| compound | space group | theory | E_f [eV per atom] |
|---|---|---|---|
| TaNb2N3 | P31m | vdW-DF2 | -0.83 |